Q: What does r²SCAN give for CsRb3Pd2H8 in No. 81?
A: The theoretical band-gap energy is 3.25 eV.

Task: estimate the GGA-PBEsol result for the neutral V(Sn) defect (4-fold site) in Ba2ScPd4Sn3 in No. 115 (30-atom cell).
Answer: DOS within ~0.4 eV of EF 0.655 states/eV per atom

Q: What does GGA-PBEsol give for the In(Pb) defect in a sheet of PbZnSeTe (1 in 9) (remark: doubtful)?
A: The electron work function is 5.30 eV.

Task: estimate the PET-MAD-S 1.6+D3(BJ) (machine-learned potential) result for the (010) surface of CsMgTlTe2 in C2/m (4.7 Å film).
Answer: surface energy 0.31 J/m2